Calculations on KAgF2 (#166) with HSE06 yield a theoretical smallest direct gap of 5.276 eV.
With HISS+SOC, we obtain for Na3AuI2 (#139) a theoretical smallest direct gap of 3.269 eV, a hole mass (harmonic mean over directions) of 1.026 m_e, a shear modulus (Hill average) of 8.74 GPa, a Young's modulus (Hill average) of 22.33 GPa, an elastic constant C11 of 28.28 GPa and an elastic constant C12 of 15.45 GPa.
With WC, we obtain for Cs3TaO2S2 (#44) (at 1.5 GPa) a theoretical smallest direct gap of 3.288 eV.
Calculations on Cs2Se (#225) with AM05 yield a theoretical smallest direct gap of 2.464 eV.
With HISS, we obtain for Al6P2AsSb3 (#156) (-3% biaxial strain in the (11-20) plane) a theoretical smallest direct gap of 0.935 eV, an energy relative to the unstrained cell of 21.32 meV/atom and a mean in-plane stress, positive in tension of -4.596 GPa.
With evGW0@r2SCAN, we obtain for Be2SbN3 (#36) a theoretical smallest direct gap of 3.484 eV.
With HSE06, we obtain for MgCd3Zn3Te7 (#160) a theoretical smallest direct gap of 1.760 eV.
Calculations on B4P3N (#44) (+1% biaxial strain in the (010) plane) with HSE06 yield a theoretical smallest direct gap of 1.202 eV.